First-principles data

- Rb2SiAs2 (space group Ibam): r²SCAN+rVV10 m$_{e}$* 0.75 m₀
- thallium manganese indium fluoride Tl$_{4}$Mn$_{3}$InF$_{12}$ (space group Im-3m, no. 229): r²SCAN+U Mn spin moment magnitude (with SOC) 4.19 μB